Simulation summary

PBE gives a neutral native oxygen interstitial in orthorhombic SnSiO₄ in Cmmm, orthorhombic (24-atom simulation cell, with respect to the elemental phases) an E_f of 1.9 eV.
PET-OMat-S (machine-learned potential) gives hexagonal Fe₆PtNi in P-6m2, hexagonal an enthalpy of formation of 0.0 eV atom⁻¹.
PBEsol gives Al substituting for Be in NaBeSb in P63/mmc (under -1.6% of biaxial strain in the (0001) plane, 1 in 8) (remark: doubtful) a net μ_spin per cell of 0.333 μ_B and a maximum spin magnetic moment on a single atom of 0.023 μ_B.
In the lab, CdSe (P63mc) shows a = 6.05 Å and a density of 5.66 g/cm³ (cadmoselite, wurtzite type, X-ray density). PBEsol predicts that wurtzite CdSe in P63mc has a cell length a of 4.307 Å, a length of lattice vector c of 7.030 Å, a ρ of 5.628 g/cm³, a mean nearest-neighbor separation of 2.636 Å and a shortest nearest-neighbor distance of 2.636 Å.
PBE gives a WC-type NbN(11-20) slab (slab thickness = 7.4 Å) a surface energy of 2.9 J/m2.
r2SCAN gives the (010) surface of TiRuO4 in Cmmm (9.9 Å film) a surface energy of 0.7 J/m2.
LDA predicts that a neutral mercury vacancy defect in monoclinic Hg₂SO₄ in P2/c, monoclinic (28-atom simulation cell, with respect to the elemental phases) (remark: doubtful: it includes the strain energy of another functional's geometry) has an E_f of 2.1 eV.
PBEsol gives VNbN2 in P3m1 a DOS within ~0.2 eV of EF of 0.554 states/eV per atom and an average band velocity magnitude at EF of 2.655 10⁵ m/s.
PBEsol predicts that an orthorhombic GeSiO₄(010) slab in Cmmm, orthorhombic (slab thickness = 15.3 Å) has an ionisation energy of 7.7 eV.
LDA gives the (100) surface of NiFe in Pmmn (7.5 Å film) a net magnetization of 1.6 μB per atom.
PBEsol predicts that cubic IrO₂ in Pa-3, cubic (remark: doubtful) has a DOS within ~0.4 eV of EF of 0.615 states/eV per atom.
LDA gives a tetragonal Ga₄AlPAs₄(100) slab in I-4m2, tetragonal (slab thickness = 8.0 Å) (remark: doubtful: it includes the strain energy of another functional's geometry) a surface energy of 0.8 J/m2.